First-principles data

1. single W atom adsorbed on Hf(0001): RPBE (remark: the same calculation in r2SCAN+rVV10 missed its lab check on barriers; the program warned about an electronic state; functionals disagree on its spin; the slab's magnetism may be an artefact) surface migration energy by the hopping mechanism, easiest direction 0.126 eV, activation energy for adatom exchange with a surface atom 1.088 eV
2. diamond(111), with one F on each top C atom, etch step (*C)3CF + HF(g) → (*C)2CF2 + *CH (HF breaking the C-C back bond), 0.88 nm² cell: HSE06-D3(BJ)//r2SCAN+rVV10 (remark: its k-points omit Γ, so the gap may be too wide) calculated thin-slab bandgap (before the etch step, surface states included) 3.47 eV, slab HOMO energy vs. vacuum before the reaction step -9.03 eV, vacuum-referenced lowest unoccupied eigenvalue of the slab prior to the step -5.56 eV, calculated electronic band gap of the thin slab in the transition structure, with surface states included 3.31 eV, calculated energy gap Eg of the thin slab with its surface states after reaction, before product desorption 3.41 eV
3. Ga_As substitutional defect near the Al2O3/In0.5Ga0.5As(001) interface (cation-terminated In0.5Ga0.5As face), 0.7 Å into the In0.5Ga0.5As from interface 2, the lower cation-terminated (001) face of In0.5Ga0.5As against Al2O3, at a site bonded to 2 Ga + 2 In: r²SCAN (remark: one site in one model; includes a wider rearrangement of the stack; the defect moves or rebonds away from this site; not converged with the cell's size; the same calculation in HSE06 missed its lab check) effective Hubbard correlation energy U of the defect at charge +1 -0.25 eV
4. Ge(111), with one H on each top Ge atom, etch step (*Ge)Ge(OH)3 + HF(g) → *GeH + GeF(OH)3(g) (HF breaking the last Ge-Ge back bond; once the site has reacted with 2 H2O), 1.25 nm² cell: rev-vdW-DF2//r2SCAN+rVV10 (remark: r2SCAN+rVV10 missed its lab check on barriers; may include the relief of strain in an etched pit) Ea,rev (from adsorbed products) 1.87 eV